Crystal, Symmetry, System, Method, Remark, ⁶⁷Zn Fermi contact parameter a [MHz], b(⁶⁷Zn) (hyperfine convention A∥ = a + 2b) [MHz]
wurtzite zinc(II) oxide, P6₃mc, "copper–lithium complex (Cu_{Zn}–Li_{Zn}), charge 0, spin 1, about Cs symmetry, nucleus: Zn with 4 O at 1.96 to 1.97 Å, 3.21 Å from the atom with the most spin, mean of 2 alike", HSE, the isotropic part lacks core polarization, -4.48, -0.44